Simulation summary

At the r²SCAN+rVV10 level, tetrakis(ethylmethylamido)hafnium adsorbed on a full inhibitor layer of acetic acid (bound by AcOH + OH* → C2H3O2* + H2O; 6.7 per nm²) on amorphous HfO$_2$ with 6.7×10¹⁴ OH/cm² (1.19 nm² of surface per supercell) (remark: not checked against measurements; one patch of a glass that a learned potential made) shows an E$_{ads}$ of the molecule (negative = bound) of -0.99 eV.